Crystal & Symmetry & Case & Theory & Remark & Result \\
\hline
niobium tungsten molybdenum sulfide (NbWMo2S8) & No. 25 & +0.8% uniaxial strain along [100] & rev-vdW-DF2 & - & DOS near EF (about ±0.4 eV) 0.298 states/eV per atom; E(ε) − E(0) 0.627 meV per atom; uniaxial stress (tension positive) 1.567 GPa \\
Zr-Ta-Co compound Zr2TaCo3 & No. 8 & - & LDA & - & DOS near EF (about ±0.4 eV) 1.030 states/eV per atom; electron spin polarization in an energy window around EF -10.75 %; largest on-site spin moment 0.830 μ_B \\
strontium nickel tungstate & No. 127 & - & SCAN & doubtful: the average over energy may be far from the value at the Fermi level itself, and can even change the other way & DOS near EF (about ±0.4 eV) 0.084 states/eV per atom \\
bismuth selenide (Bi2Se) & No. 164 & - & PBEsol+D3(BJ) & - & DOS near EF (about ±0.4 eV) 0.489 states/eV per atom \\
ordered SnS0.5Se1.5 & No. 164 & on the lattice of Mo2SSe3 & PBE & doubtful & DOS near EF (about ±0.4 eV) 0.586 states/eV per atom \\
manganese iridium phosphide (Mn3IrP) & No. 115 & - & r²SCAN & - & DOS near EF (about ±0.4 eV) 0.620 states/eV per atom; largest on-site spin moment 3.678 μ_B \\
cobalt digermanide & No. 64 & at 8 GPa & PBEsol & - & DOS near EF (about ±0.4 eV) 0.372 states/eV per atom \\
tantalum chromium carbide (Ta2CrC2) & No. 166 & no spin & PBEsol & - & DOS near EF (about ±0.4 eV) 0.852 states/eV per atom; total energy with respect to the ferromagnetically initialized calculation 147.3 meV per Cr atom \\
Au-Cu-Sn compound Au5Cu3Sn8 & No. 10 & - & vdW-DF2 & - & DOS near EF (about ±0.4 eV) 0.450 states/eV per atom \\
Au-Cu-Bi compound AuCu2Bi3 & No. 164 & on the lattice of AuCu2Sn3 & LAK & - & DOS near EF (about ±0.4 eV) 0.392 states/eV per atom \\
HfNbZrTiO8 & No. 82 & +2.4% biaxial strain in the (001) plane & PBE & doubtful & DOS near EF (about ±0.4 eV) 0.340 states/eV per atom; electron spin polarization in an energy window around EF 30.72 %; E(ε) − E(0) 16.70 meV per atom \\
ordered W0.5Mo0.5Al5 & No. 149 & +2.25% shear strain between [11-20] and [1-100] & PBEsol & - & DOS near EF (about ±0.4 eV) 0.185 states/eV per atom; E(ε) − E(0) 2.376 meV per atom; shear stress τ 2.209 GPa \\